DFT results

crystal, symmetry, method, "κl,avg (300 K, phonon BTE, r2SCAN) [W/mK]", smallest eigenvalue of the κL tensor at 300 K (r2SCAN-BTE) [W/mK], "κL,max/κL,min at 300 K (r2SCAN, BTE)", "mean relative phonon linewidth at 300 K (BTE, r2SCAN) [%]", coherence fraction κC/(κP + κC) at 300 K from r2SCAN BTE calculations [%]
Sc₄SeS₅, C2/m, Boltzmann equation in r²SCAN, 5.20, 2.67, 3.09, 1.41, 3.93